Computed values

1. ReCoP [Pnma], +1.12% shear strain between [010] and [100]: CHGNet 0.3.0 (machine-learned potential) (remark: doubtful: it relaxed to a cell whose proportions differ from the given one's by over 8%) energy relative to the unstrained cell -0.032 meV/atom, shear stress -0.049 GPa
2. GST (Ge2Sb2Te5) [Cm], +1% biaxial strain in the (001) plane: PBE (remark: doubtful) energy relative to the unstrained cell 1.530 meV/atom
3. 3C-silicon carbide, +2% biaxial strain in the (001) plane: PBEsol energy relative to the unstrained cell 10.59 meV/atom, mean in-plane stress, positive in tension 8.032 GPa
4. MnFe5 [P-3m1], +0.75% biaxial strain in the (0001) plane: PBEsol (remark: doubtful) energy relative to the unstrained cell 1.761 meV/atom
5. ZrSnSSe3 [P3m1], +2% biaxial strain in the (0001) plane: PBE+D3(BJ) energy relative to the unstrained cell 7.801 meV/atom, mean in-plane stress, positive in tension 2.504 GPa
6. Hf2BiKO6 [Pmm2], +1.5% uniaxial strain along [010]: PBE energy relative to the unstrained cell 1.798 meV/atom, uniaxial stress, positive in tension 2.792 GPa
7. Sr2HfTiO6 [P4/mmm], +1.5% biaxial strain in the (001) plane: PBE energy relative to the unstrained cell 6.200 meV/atom, mean in-plane stress, positive in tension 5.095 GPa
8. hawleyite (cadmium sulfide), -1% uniaxial strain along [111]: SevenNet-l3i5 (machine-learned potential) energy relative to the unstrained cell 0.464 meV/atom, uniaxial stress, positive in tension -0.557 GPa
9. 1T-SnSe2 [P-3m1], +1.8% shear strain between [1-100] and [0001]: PBEsol+D3 energy relative to the unstrained cell 0.258 meV/atom, shear stress 0.188 GPa
10. Si2GeN4 [P1], +1% uniaxial strain along [010], other dimensions held: PBEsol energy relative to the unstrained cell 1.216 meV/atom, uniaxial stress, positive in tension 3.486 GPa
11. BiSbTe3 [R3m], +4.5% shear strain between [11-20] and [1-100]: SevenNet-0+D3(BJ) (machine-learned potential) energy relative to the unstrained cell 3.136 meV/atom, shear stress 0.678 GPa
12. GaBi2ScO6 [R-3], -2% biaxial strain in the (0001) plane: PBEsol energy relative to the unstrained cell 10.79 meV/atom, mean in-plane stress, positive in tension -6.845 GPa